{"compound": "Ga3Al5N7As", "space_group": "R3m", "method": "PBEsol", "calculated bandgap energy [eV]": 0.00}
{"compound": "Li2SnO3", "space_group": "Cmc2_1", "method": "HSE06@PBE", "calculated minimum direct energy gap [eV]": 3.697}
{"compound": "GaAs5Se6Te3", "space_group": "P3m1", "system": "+1.5% biaxial strain in the (0001) plane", "method": "rev-vdW-DF2", "total energy per atom referenced to zero strain [meV per atom]": 3.009, "mean biaxial stress (tension positive) [GPa]": 1.322}
{"compound": "AuPt5", "space_group": "C2/m", "system": "at 16 GPa", "method": "PBEsol", "B_0 [GPa]": 350}
{"compound": "Nb3CoFe2", "space_group": "P4/mmm", "method": "PBEsol+SOC", "calculated bandgap energy [eV]": 0.00}
{"compound": "Ti2Co4GaAl", "space_group": "I-4m2", "method": "r2SCAN", "remark": "doubtful", "DOS within ~0.4 eV of E_F [states/eV per atom]": 0.345, "spin polarisation near the Fermi level [%]": 60.64, "largest atomic spin magnetic moment [Bohr magnetons]": 0.881, "configurational energy relative to the ordered P4/mmm structure containing 100% unlike pairs [meV per atom]": 104.1}
{"compound": "MgIn2ZrN4", "space_group": "Pmm2", "method": "PET-OMAD-S (machine-learned potential)", "B_0 [GPa]": 141}
{"compound": "MnNi2Al", "space_group": "Cmmm", "system": "at the lattice parameters of MnPt2Al", "method": "r2SCAN", "DOS within ~0.2 eV of E_F [states/eV per atom]": 0.417, "avg. Fermi velocity v_F [10⁵ m/s]": 5.725, "spin polarisation near the Fermi level [%]": -5.41, "largest atomic spin magnetic moment [Bohr magnetons]": 4.061}
{"compound": "Bi2In2Te3S3", "space_group": "Pm", "method": "PET-MAD-S 1.6+D3(BJ) (machine-learned potential)", "volume [A^3/atom]": 28.6}
{"compound": "Ca3SiN3", "space_group": "R-3", "method": "MACE-MPA-0+D3(BJ) (machine-learned potential)", "E_f [eV atom⁻¹]": -1.27}
{"compound": "Co4CuAl5", "space_group": "R-3m", "system": "(0001) in-plane biaxial strain of +3%, no out-of-plane cell relaxation", "method": "r2SCAN", "average nearest-neighbor distance ⟨d_NN⟩ [Å]": 2.442, "d_min(Co–first shell) [Å]": 2.426, "maximum distance from Co to its first-shell neighbors [Å]": 2.928}
{"compound": "CrPt5", "space_group": "P4/mmm", "method": "WC", "DOS within ~0.2 eV of E_F [states/eV per atom]": 1.245, "spin polarisation near the Fermi level [%]": 5.17, "largest atomic spin magnetic moment [Bohr magnetons]": 0.491, "magnetocrystalline anisotropy energy E_MCA (positive favors an easy axis) [meV per atom]": 0.010, "K_MCA (> 0 for an easy axis) [MJ/m³]": 0.108, "orbital magnetic moment of the most magnetic element [Bohr magnetons]": 0.017}
{"compound": "Sc6CoSe2", "space_group": "P-62m", "method": "SevenNet-0 (machine-learned potential)", "E_f [eV atom⁻¹]": -0.84}
{"compound": "TiW2S8", "space_group": "P-3m1", "method": "rev-vdW-DF2", "remark": "doubtful: the gap is so narrow that the bands may be inverted", "hole eff. mass (directional harmonic avg.) [mₑ]": 0.706}
{"compound": "CaZnOS", "space_group": "P6_3mc", "method": "LDA", "remark": "doubtful: it includes the strain energy of another functional's geometry", "E_f [eV atom⁻¹]": -2.10}
{"compound": "Ti2PtAl3", "space_group": "P6_3/mmc", "system": "+3% (0001) biaxial strain", "method": "LDA", "remark": "doubtful", "net magnetic moment μ [μ_B/atom]": 0.00}
{"compound": "LaMnIrP2", "space_group": "F222", "method": "r2SCAN", "DOS within ~0.4 eV of E_F [states/eV per atom]": 0.570}
{"compound": "Mg2RhCuO6", "space_group": "R3", "system": "uniaxial strain ∥ [11-20]: +2%", "method": "PBEsol", "volume [A^3/atom]": 10.0}
{"compound": "CsRbRuCl4Br2", "space_group": "I-4m2", "method": "PBEsol", "cell parameter a [Å]": 7.259, "lattice constant c [Å]": 9.890, "mass density [g/cm^3]": 3.957, "average nearest-neighbor distance ⟨d_NN⟩ [Å]": 2.634}
{"compound": "Li2GeTe3", "space_group": "Cm", "system": "Cm ordering", "method": "HSE06", "remark": "doubtful: it includes the strain energy of another functional's geometry", "total-energy difference E − E(ordered Imm2) [meV per atom]": 103.0}
{"compound": "Si5C3", "space_group": "P-4m2", "system": "at the lattice parameters of Ge5C3", "method": "optB88-vdW", "calculated bandgap energy [eV]": 0.00}
{"compound": "CaAgTeCl", "space_group": "R-3m", "method": "PET-MAD-S 1.6+D3(BJ) (machine-learned potential)", "arithmetic mean of the Voigt and Reuss shear moduli [GPa]": 15.19, "modulus of elasticity (Hill average) [GPa]": 41.15, "C11 [GPa]": 69.90, "C12 [GPa]": 40.20, "C13 [GPa]": 37.26, "C33 [GPa]": 57.75}
{"compound": "Ru2Cu7Al3", "space_group": "I-4m2", "method": "BEEF-vdW", "net magnetic moment μ [μ_B/atom]": 0.04}
{"compound": "Cd3AlGa2Bi3Te3", "space_group": "Cc", "method": "r²SCANh", "remark": "doubtful: it includes the strain energy of another functional's geometry", "configurational energy relative to the ordered Cm structure containing 67% unlike pairs [meV per atom]": -0.185}